6H-barium titanate, substitutional tungsten on the titanium site (WTi) (site 1 of 2), on 1 of 6 sublattice sites
functional: DFT-r2SCAN
remark: doubtful
energy of substitution: 3.86 eV